Task: estimate the GGA-PBEsol result for Fe<sub>2</sub>IrAl<sub>3</sub> (P4/mmm, tetragonal).
Answer: average DOS within approximately ±0.2 eV of the Fermi level 0.682 states/eV per atom, degree of spin polarisation around E<sub>F</sub> -63.76 % and largest single-site spin moment (m<sub>max</sub>) 0.641 μB

Q: What does r²SCAN+D3(BJ)-ATM give for a neutral O interstitial in Zr5N2 (P-1) (28-atom cell)?
A: The average DOS within approximately ±0.4 eV of the Fermi level is 0.595 states/eV per atom.

Q: What does vdW-DF3-opt2 give for a 2D sheet of HfZr<sub>2</sub>S<sub>6</sub> (R-3, rhombohedral) (2 layers)?
A: The CBM depth below vacuum is 5.47 eV.

Q: What does HSEsol+SOC give for CsPtF<sub>6</sub>(11-20) (R-3m, rhombohedral) (8.0 Å film)?
A: The calculated E<sub>g</sub> is 0.00 eV.

Task: estimate the LDA result for Co5Se8 (I-4m2).
Answer: average DOS within approximately ±0.4 eV of the Fermi level 0.753 states/eV per atom

Task: estimate the HISS result for zirconium on the hafnium site (Zr<sub>Hf</sub>) in HfNi<sub>6</sub>Sb (P4/mmm, tetragonal) (1 in 4).
Answer: average DOS within approximately ±0.4 eV of the Fermi level 0.329 states/eV per atom

Task: estimate the rVV10 result for a neutral Zr vacancy (site 2 of 3) in Zr5P2Se4 (C2/m) (33-atom cell).
Answer: average DOS within approximately ±0.4 eV of the Fermi level 0.416 states/eV per atom

Q: What does r²SCAN give for Lu2Ni2Sn (P4/mbm)?
A: The calculated density is 10.50 g/cm³, the average distance from each atom to its closest neighbor is 2.666 Å, the a-axis lattice constant is 7.210 Å, the lattice parameter c is 3.566 Å and the average distance from Lu to its 6 nearest neighbors is 2.782 Å.

Q: What does LDA give for a neutral Zn vacancy in Ag2ZnAsS4 (I-4) (32-atom cell, from the pure elements) (remark: doubtful: it includes the strain energy of another functional's geometry)?
A: The energy of formation is 1.89 eV.

Task: estimate the SCAN+rVV10 result for Cs<sub>5</sub>AuBr<sub>4</sub>(110) (I4/mmm, tetragonal) (14.4 Å film).
Answer: CBM depth below vacuum 1.66 eV

Q: What does r²SCAN give for AgCu<sub>2</sub>Zn<sub>3</sub>(110) (P4/mmm, tetragonal) (4.0 Å film)?
A: The surface energy σ is 1.22 J/m2.

Task: estimate the GGA-PBEsol result for a neutral oxygen self-interstitial (O<sub>i</sub>) in YScO<sub>2</sub> (R-3m, rhombohedral) (28-atom cell) (remark: doubtful).
Answer: total spin moment m<sub>s</sub> of the cell 0.222 μB and largest single-site spin moment (m<sub>max</sub>) 0.026 μB

Task: estimate the HSE06 result for a neutral sodium-site vacancy (V<sub>Na</sub>) in CsRbNa<sub>2</sub>S<sub>2</sub> (P4mm, tetragonal) (48-atom cell) (remark: doubtful: the k-mesh, or the interpolation on it, may be too coarse).
Answer: calculated maximum gap around the Fermi energy 3.166 eV

Task: estimate the HSE12s result for a film, in (110) orientation, of Ta<sub>4</sub>WRu (about 9 Å thick, with Co for the outermost Ru).
Answer: work function Φ 4.56 eV

Q: What does HSE06 give for a neutral magnesium self-interstitial (Mg<sub>i</sub>) in Mg<sub>3</sub>CdZn<sub>2</sub>O<sub>6</sub> (C222, orthorhombic) (24-atom cell)?
A: The calculated maximum gap around the Fermi energy is 1.761 eV and the calculated occupied-unoccupied gap is 1.761 eV.

Task: estimate the HSE06 result for K2NiF4-type Ca<sub>2</sub>SiO<sub>4</sub>(001) (11.6 Å film).
Answer: average distance from each atom to its closest neighbor 1.958 Å, film thickness (nucleus to nucleus) 9.413 Å and smallest interatomic separation 1.784 Å

Q: What does HSE06 give for Sr<sub>2</sub>Bi<sub>2</sub>O<sub>2</sub>S<sub>3</sub> (C2/m, monoclinic)?
A: The calculated E<sub>g</sub> is 2.10 eV.

Task: estimate the GGA-PBEsol result for Nb<sub>2</sub>Te<sub>3</sub>(010) (C2/m, monoclinic) (7.3 Å film).
Answer: average distance from each atom to its closest neighbor 2.690 Å, film thickness (nucleus to nucleus) 6.378 Å and smallest interatomic separation 2.585 Å

Task: estimate the r²SCAN result for the (10-10) surface of YNi4GaAl2 (R-3m) (4.6 Å film).
Answer: work function Φ 4.00 eV

Task: estimate the HSE06 result for indium on the silicon site (In<sub>Si</sub>) in SrNiSi<sub>2</sub> (R-3m, rhombohedral) (1 in 16).
Answer: average DOS within approximately ±0.4 eV of the Fermi level 0.271 states/eV per atom

Q: What does r²SCAN give for cobalt replacing copper (CoCu) in La-Sc-Cu compound LaScCu4 (Cmmm) (1 in 16)?
A: The average DOS within approximately ±0.4 eV of the Fermi level is 0.653 states/eV per atom.

Q: What does r²SCAN+rVV10 give for ZnGa<sub>2</sub>S<sub>4</sub> (P-42m, tetragonal)?
A: The calculated maximum gap around the Fermi energy is 2.578 eV and the calculated occupied-unoccupied gap is 2.578 eV.

Task: estimate the r²SCAN result for Rb<sub>2</sub>Cd<sub>2</sub>OSe<sub>2</sub> (C2/m, monoclinic).
Answer: a-axis lattice constant 13.21 Å, lattice parameter b 4.299 Å and lattice parameter c 7.855 Å

Q: What does HSE06 give for bismuth on the tellurium site (Bi<sub>Te</sub>) in CsLaTe<sub>2</sub> (P6<sub>3</sub>/mmc, hexagonal) (25% Bi)?
A: The calculated maximum gap around the Fermi energy is 0.564 eV and the calculated occupied-unoccupied gap is 0.000 eV.

Q: What does GGA-PBEsol give for Zr<sub>6</sub>AlO (R-3, rhombohedral)?
A: The average DOS within approximately ±0.4 eV of the Fermi level is 0.932 states/eV per atom.

Q: What does r²SCAN give for a neutral Y vacancy in YHfNi (P4/nmm) (24-atom cell, from the pure elements)?
A: The energy of formation is 3.06 eV.

Q: What does PET-OMat-S (machine-learned potential) give for a neutral lanthanum-site vacancy (V<sub>La</sub>) (8-fold site) in ordered Mg<sub>0.75</sub>Zn<sub>0.25</sub>La (P4/mmm, tetragonal) (32-atom cell, from the pure elements)?
A: The energy of formation is 1.63 eV.

Q: What does GGA-PBEsol give for a film, in (110) orientation, of HfPd<sub>2</sub>In (about 10 Å thick, with Sn for the outermost In)?
A: The average distance from each atom to its closest neighbor is 2.727 Å, the thickness d from the bottommost to the topmost atom is 7.307 Å and the first-neighbor distance from a substitutional site to the film's host atoms is 2.936 Å.

Q: What does LDA give for Pb substituting for In in HfPdIn (P31m) (1 in 9) (remark: doubtful: it includes the strain energy of another functional's geometry)?
A: The ΔE<sub>sub</sub> is 0.64 eV.

Task: estimate the PET-OMAD-S (machine-learned potential) result for a neutral nitrogen-site vacancy (V<sub>N</sub>) in Hf<sub>8</sub>C<sub>5</sub>N<sub>3</sub> (R-3m, rhombohedral) (32-atom cell, from the pure elements).
Answer: energy of formation 4.04 eV

Q: What does HSE06 give for a neutral sulfur-site vacancy (V<sub>S</sub>) (site 3 of 5) in Cd<sub>5</sub>ZnS<sub>5</sub>Te (Cm, monoclinic) (36-atom cell)?
A: The calculated maximum gap around the Fermi energy is 1.771 eV and the calculated occupied-unoccupied gap is 1.771 eV.

Task: estimate the r²SCAN+rVV10 result for pseudobrookite-type FeTi<sub>2</sub>O<sub>5</sub>(001) (15.0 Å film).
Answer: net magnetization 0.50 Bohr magnetons per atom